KZrAsO5 (C2/c)
functional: r2SCAN meta-GGA
remark: doubtful
hole effective mass (harmonic mean over directions): 0.787 m₀

NaBeP (P-6m2)
functional: HSE06 hybrid DFT
calculated energy band gap: 1.3 eV

BaMgSb (I4/mmm)
functional: TM
cell volume per atom: 32 Å^3/atom

Y2AuGe (Amm2)
functional: r2SCAN meta-GGA
density of electronic states g(E) within roughly 0.2 eV on either side of the Fermi level: 0.355 states/eV per atom
mean Fermi speed: 4.101 10⁵ m/s

Co4P4SeS3 (R3)
functional: HSE06 hybrid DFT
cell volume per atom: 13 Å^3/atom

LaInSi (P6_3/mmc)
functional: r2SCAN meta-GGA
calculated energy band gap: 0.0 eV

Sr3AlIn2 (P4/mmm)
functional: HSE06 hybrid DFT
formation energy: -0.3 eV per atom

BaSrSn2N4 (I-4)
functional: DFT (PBEsol)
compression modulus: 88 GPa

Ti2WNbC4 (P4mm)
functional: DFT (PBEsol)
C33: 680.0 GPa
C44: 177.3 GPa
Hill-averaged Poisson ratio: 0.223
polycrystalline longitudinal sound velocity: 8.335 km s⁻¹
transverse sound velocity vt of the polycrystalline aggregate: 4.976 km s⁻¹
Debye temperature ΘD from the average sound velocity: 754.5 K

Ga2AlNSb2 (P3m1)
functional: DFT (PBEsol)
remark: doubtful: the cell is unstable against strain in DFT
C11: 38.05 GPa
C12: 80.87 GPa
C13: 42.75 GPa
C33: 132.7 GPa
C44: 20.86 GPa

TiNbC (I4_1md), lattice parameters set to TiVC values
functional: r2SCAN meta-GGA
phonon-limited in-plane resistivity ρab at 300 K: 30.01 μΩ cm
phonon-limited electrical resistivity ρc at 300 K: 99.90 μΩ cm
EPC constant λ: 0.530
conduction-electron mean free path at 300 K: 3.429 nm

Ga3B3As4Sb2 (P3m1)
functional: DFT-LDA
remark: doubtful: it includes the strain energy of another functional's geometry
formation energy: 0.2 eV per atom

Ti2AuC MAX phase
functional: DFT (PBEsol)
softest optical mode frequency at q = 0 (negative if unstable): 49.02 cm-1
phonon-limited in-plane resistivity ρab at 300 K: 47.64 μΩ cm
phonon-limited electrical resistivity ρc at 300 K: 47.12 μΩ cm
EPC constant λ: 0.610
conduction-electron mean free path at 300 K: 3.115 nm

tantalum nitride (I4_1md), under biaxial strain of +2.4% in the (001) plane, other dimensions fixed
functional: DFT (PBEsol)
E_strain: 33.00 meV per atom
avg. in-plane stress (+ = tension): 20.24 GPa

Zr4NiCu3 (P4/mmm)
functional: DFT (PBEsol)
density of electronic states g(E) within roughly 0.2 eV on either side of the Fermi level: 1.214 states/eV per atom

ZrMoW2N2 (Amm2)
functional: r2SCAN meta-GGA
cell volume per atom: 13 Å^3/atom

MAX-phase Mo2GaC
functional: HSE06 hybrid DFT
remark: without LO-TO splitting
ω_max(Γ): 645 cm-1

EuLaPd2Sb2 (P-3m1)
functional: PBEsol+U
density of electronic states g(E) within roughly 0.2 eV on either side of the Fermi level: 0.477 states/eV per atom
DOS spin polarization near EF: 9.41 %
maximum site-projected spin moment: 6.729 Bohr magnetons

Hf2TaVS4Se4 (C2/m)
functional: r2SCAN+D3(BJ)
density of electronic states g(E) within roughly 0.4 eV on either side of the Fermi level: 0.237 states/eV per atom
DOS spin polarization near EF: 71.75 %
maximum site-projected spin moment: 1.796 Bohr magnetons

Zr2VAl3 (R-3m), uniaxially strained by +1.2% along [0001]
functional: HSE12s
total magnetic moment per atom: 0.3 μB per atom

Hg4Zn2S3Se3 (P3m1)
functional: HISS
cell volume per atom: 25 Å^3/atom

SrMgSe4 (I222)
functional: WC
formation energy: -1.0 eV per atom

Fe8Co2InSn (I4/mmm)
functional: PET-OMat-S (machine-learned potential)
softest optical mode frequency at q = 0 (negative if unstable): 103.1 cm-1

InGaAlSb3 (C222_1)
functional: PET-OMAD-S+D3(BJ) (machine-learned potential)
GH: 23.95 GPa
isotropic Young's modulus in the Voigt–Reuss–Hill (VRH) scheme: 62.20 GPa
Hill-averaged Poisson ratio: 0.299
calculated Vickers hardness (empirical relation): 3.616 GPa
polycrystalline longitudinal sound velocity: 3.929 km s⁻¹
transverse sound velocity vt of the polycrystalline aggregate: 2.105 km s⁻¹

wurtzite AlN (P63mc), -2.4% biaxial strain in the (11-20) plane, other dimensions held
functional: rMS-RPBEl
E_strain: 19.21 meV per atom
avg. in-plane stress (+ = tension): -12.13 GPa

Ba2Rh (P-3m1)
functional: HSE06 hybrid DFT
cell volume per atom: 44 Å^3/atom

Ti3Co2Ag3 (P-62m)
functional: r2SCAN meta-GGA
density of electronic states g(E) within roughly 0.2 eV on either side of the Fermi level: 0.538 states/eV per atom

KGaC2O6 (R-3)
functional: HSE06+BSE
electron–hole binding energy of the lowest direct excitonic state: 2.486 eV
optical gap (lowest bright exciton): 5.319 eV
refractive index at 589 nm including excitonic effects: 1.742

ZrNiCuSi2 (I-4m2)
functional: DFT-LDA
compression modulus: 185 GPa

In5Ga2P5As2 (R3m), under biaxial strain of +1.5% in the (0001) plane, other dimensions fixed
functional: HSE06 hybrid DFT
mean distance to the closest neighbouring atom: 2.509 Å
min. As–1NN distance: 2.541 Å
longest As bond length in the first coordination shell: 2.660 Å

BaInBi (P3m1)
functional: DFT (PBEsol)
remark: without LO-TO splitting
ω_max(Γ): 119 cm-1

CsPb2F5 (I4/mmm)
functional: WC
hole effective mass (harmonic mean over directions): 0.873 m₀
C11: 90.71 GPa
C12: 49.67 GPa
C13: 3.12 GPa
C33: 26.78 GPa